DFT results

At the PET-MAD-S 1.6+D3(BJ) (machine-learned potential) level, a neutral In vacancy (site 1 of 3) in ScIn6GaN8 (C2/m) (32-atom cell, from the pure elements) shows a defect formation enthalpy ΔH$_{f}$ of 5.63 eV.